First-principles data

compound & space group & functional & volume per atom [A^3/atom] \\
\hline
Ni$_6$Gd$_3$Si$_2$ & Im$\bar{3}$m, #229 & DFT-r2SCAN & 15.3 \\